DFT results

## ferroelectric orthorhombic HfO$_2$, neutral hydrogen interstitial, 24 atoms per supercell
PBEsol results
maximum host-atom displacement: 0.136 angstrom

## Cd3Zn3S5Se (space group P3m1), neutral Zn vacancy (site 3 of 3), 36-atom cell, from the pure elements
MACE-MPA-0 (machine-learned potential) results
ΔE$_f$: 3.20 eV